Computed values

r2SCAN meta-GGA predicts that rhombohedral Mg₃MoO₆ (R3̄, no. 148) has a formation energy per atom of -2.62 eV atom⁻¹.
r2SCAN+rVV10 predicts that orthorhombic HfGeTe₄(010) with an orthorhombic Sb₂S₃(100) overlayer has an ideal work of separation of 0.371 J/m2, a closest atomic contact across the interface of 3.51 Å and a potential step due to the interface dipole of 0.191 eV.
r2SCAN+rVV10 with HSE06 band edges predicts that cubic Ag₃PO₄(110) on top of cuprite Cu₂O(110) has a valence band step from the substrate to the film of -0.755 eV and a conduction band step from the substrate to the film of -0.938 eV.
r2SCAN+rVV10 gives Fm-3m SrO(100) on P63/mmc Sc2O2S(0001) an ideal work of separation of 0.658 J/m2, a closest atomic contact across the interface of 1.96 Å and a potential step due to the interface dipole of -1.50 eV.